{"formula": "sapphire (Al2O3)", "case": "Cu_{i} center, +2 charge state with 1 unpaired e⁻", "xc": "r2SCAN", "on-site force constant of Cu (softest direction) [eV/Å²]": 15.0, "on-site force constant of Cu (intermediate direction) [eV/Å²]": 19.7, "on-site force constant of Cu (stiffest direction) [eV/Å²]": 29.5}
{"formula": "wurtzite ZnO", "sg": "P63mc", "case": "Cu_{Zn} center, q = +1, 2 unpaired spins", "xc": "PBEsol", "remark": "its small supercell probably lowers the symmetry; from a small supercell, whose images affect the defect strongly; sensitive to a small gap between the defect's levels", "on-site force constant of Cu (softest direction) [eV/Å²]": 7.5, "on-site force constant of Cu (intermediate direction) [eV/Å²]": 9.3, "on-site force constant of Cu (stiffest direction) [eV/Å²]": 11.5}